Simulation summary

Fe4 Ga1 Mn1 O24 Sc2 Y8 in I4_1 was studied in a test of r2SCAN's magnetic order (no splitting calculated) (remark: not an altermagnet), where its average altermagnetic splitting ⟨ΔE⟩ from HSE06 equals 0.000 eV.
Within HSE06 hybrid DFT, Fe1 O1 in P4_2/mmc is found to have an average altermagnetic splitting ⟨ΔE⟩ from HSE06 of 0.898 eV.
Within a test of r2SCAN's magnetic order (no splitting calculated), Ge1 O4 Tc1 in P2/c (remark: not an altermagnet) is found to have an average altermagnetic splitting ⟨ΔE⟩ from HSE06 of 0.000 eV.
Co1 O4 Ta1 in I4_1md was studied in HSE06 hybrid DFT, where its average altermagnetic splitting ⟨ΔE⟩ from HSE06 equals 0.067 eV.
Within a test of r2SCAN+U's magnetic order (no splitting calculated), O6 V2 Zr1 in Cm (remark: not an altermagnet) is found to have an average altermagnetic splitting ⟨ΔE⟩ from HSE06 of 0.000 eV.
Within a test of r2SCAN's magnetic order (no splitting calculated), infinite-layer CaCuO2 is found to have an average altermagnetic splitting ⟨ΔE⟩ from HSE06 of 0.000 eV.
Mo2O5 in Pmmn was studied in HSE06 hybrid DFT, where its average altermagnetic splitting ⟨ΔE⟩ from HSE06 equals 0.003 eV.
Within a test of r2SCAN+U's magnetic order (no splitting calculated), Cu1 O1 in P4/mbm (remark: not an altermagnet) is found to have an average altermagnetic splitting ⟨ΔE⟩ from HSE06 of 0.000 eV.
Within a study of an altermagnet's splitting in HSE06 (with r2SCAN+U+rVV10's k-mesh correction), Br4 Fe1 Na1 in P2_12_12_1 (remark: from a coarse k-mesh) is found to have an average altermagnetic splitting ⟨ΔE⟩ from HSE06 of 0.009 eV.
Mn1 O4 Rh1 in I4_1md was studied in a study of an altermagnet's splitting in HSE06 (with r2SCAN's k-mesh correction) (remark: from a coarse k-mesh), where its average altermagnetic splitting ⟨ΔE⟩ from HSE06 equals 0.053 eV.
Cu1 O4 S1 in Pnma was studied in HSE06 hybrid DFT, where its average altermagnetic splitting ⟨ΔE⟩ from HSE06 equals 0.023 eV.
F6 Mn2 Si1 Te1 in Fdd2 was studied in HSE06 hybrid DFT, where its average altermagnetic splitting ⟨ΔE⟩ from HSE06 equals 0.035 eV.
Co1 Fe3 O10 V2 in P1 was studied in a test of r2SCAN+U's magnetic order (no splitting calculated) (remark: not an altermagnet), where its average altermagnetic splitting ⟨ΔE⟩ from HSE06 equals 0.000 eV.
Within a test of r2SCAN+U's magnetic order (no splitting calculated), HfMoO4 in C2/m (remark: not an altermagnet) is found to have an average altermagnetic splitting ⟨ΔE⟩ from HSE06 of 0.000 eV.
Within a study of an altermagnet's splitting in HSE06 (with r2SCAN's k-mesh correction), Cu1 H1 K2 Mn2 S4 in Aem2 (remark: from a coarse k-mesh) is found to have an average altermagnetic splitting ⟨ΔE⟩ from HSE06 of 0.061 eV.
Within HSE06 hybrid DFT, Br3 Cl3 Cs2 Ni1 Tl1 in I4/mmm is found to have an average altermagnetic splitting ⟨ΔE⟩ from HSE06 of 0.032 eV.
Ni2 O4 Pt1 in Imma was studied in a test of r2SCAN+U's magnetic order (no splitting calculated) (remark: not an altermagnet), where its average altermagnetic splitting ⟨ΔE⟩ from HSE06 equals 0.000 eV.
Fe1 O6 Y3 in Cmc2_1 was studied in a test of r2SCAN+U's magnetic order (no splitting calculated) (remark: not an altermagnet), where its average altermagnetic splitting ⟨ΔE⟩ from HSE06 equals 0.000 eV.
Within a study of an altermagnet's splitting in HSE06 (with r2SCAN's k-mesh correction), ramsdellite MnO2 (remark: from a coarse k-mesh) is found to have an average altermagnetic splitting ⟨ΔE⟩ from HSE06 of 0.036 eV.
F1 Li1 Mn1 Mo1 O4 in Cc was studied in a test of r2SCAN's magnetic order (no splitting calculated) (remark: not an altermagnet), where its average altermagnetic splitting ⟨ΔE⟩ from HSE06 equals 0.000 eV.
Within a test of r2SCAN+U's magnetic order (no splitting calculated), O9 V4 W1 in P-1 (remark: not an altermagnet) is found to have an average altermagnetic splitting ⟨ΔE⟩ from HSE06 of 0.000 eV.
Hf1 Mn2 Se4 in Cmmm was studied in HSE06 hybrid DFT, where its average altermagnetic splitting ⟨ΔE⟩ from HSE06 equals 0.098 eV.
Within a test of r2SCAN's magnetic order (no splitting calculated), Cr2 Cs1 F6 in Imma (remark: not an altermagnet) is found to have an average altermagnetic splitting ⟨ΔE⟩ from HSE06 of 0.000 eV.
Ba1 Cr1 O3 in P4/mbm was studied in a test of r2SCAN's magnetic order (no splitting calculated) (remark: not an altermagnet), where its average altermagnetic splitting ⟨ΔE⟩ from HSE06 equals 0.000 eV.